Calculated properties

HSE06 predicts that Ga7AlAs8 in F-43m has a calculated band gap of 1.46 eV.
DD-r2SCANH with spin-orbit coupling predicts that Ag3VO4 (silver orthovanadate) in I-42m has a calculated band gap of 2.52 eV.
HSE06 gives SmTmO3 in Pnma (remark: 4f levels left out) a calculated band gap of 6.40 eV.
B3LYP predicts that LiAlTe2 (lithium aluminum telluride) in I-42d has a calculated band gap of 3.63 eV.
HSE06 gives MgCdS2 in P-4m2 a calculated band gap of 3.15 eV.
HSE06 predicts that Cu2Ga2Se3S in C2 has a calculated band gap of 1.55 eV. Experimentally, CuGaS0.5Se1.5 (alloy, I-42d) has an optical gap of 1.67 eV (absorption).
G0W0 with spin-orbit coupling predicts that Cd4TeSe3 in I-42m has a calculated band gap of 1.50 eV.
r²SCAN gives CsNdO2 in P63/mmc (remark: 4f levels left out) a calculated band gap of 3.38 eV.